DFT results

Task: estimate the TASK result for a near-interfacial V_Si center in a HfSiO4-on-Si(001) stack (at a depth of 4.6 Å in the Si from interface 1, between its upper (001) surface and HfSiO4, site bound to 4 Si) (remark: one site in one model; shallow levels aren't counted; a nearby site is lower; a lower state of another sort isn't counted).
Answer: stable charge with the Fermi level at the VBM of Si 0.00 e and stable charge with the Fermi level at the CBM of Si -2 e

Task: estimate the HISS result for O interstitial close to the Si(001)/Al2O3 interface (1.9 Å into the Si from interface 2 (lower Si(001) face against Al2O3), q=0 bonding 2 Si, q=-2 bonding 2 Si) (remark: one site in one model; shallow levels aren't counted; its rebonding leaves an atom further out short of a bond; its depth differs with its charge).
Answer: stable charge with the Fermi level at the VBM of Si 0.00 e and stable charge with the Fermi level at the CBM of Si -1 e

Q: What does HISS give for a near-interfacial V_Si center in a Si4O5N2-on-Si(001) stack (3.4 Å from interface 1 into the Si, bonded to 4 Si atoms) (remark: one site in one model; shallow levels aren't counted; a nearby site is lower; a lower state of another sort isn't counted; a broken-symmetry spin state)?
A: The stable charge with the Fermi level at the VBM of Si is 1 e and the stable charge with the Fermi level at the CBM of Si is -1 e.

Task: estimate the r²SCAN result for a regular Si-Si bond with an added N atom near the SiO2/Si(001) interface (in the amorphous SiO2, 0.2 Å away from interface 2) (remark: one site in one model; shallow levels aren't counted; the defect moves or rebonds away from this site).
Answer: stable charge with the Fermi level at the VBM of Si 1 e and stable charge with the Fermi level at the CBM of Si 0.00 e

Task: estimate the HISS result for H interstitial close to the Si(001)/HfO2 interface (0.5 Å into the Si from interface 2, the lower (001) face of Si against HfO2, bonded to 1 O at charge +1, bonded to 2 Hf at charge -1) (remark: one site in one model; shallow levels aren't counted; its depth differs with its charge).
Answer: stable charge with the Fermi level at the VBM of Si 1 e and stable charge with the Fermi level at the CBM of Si -1 e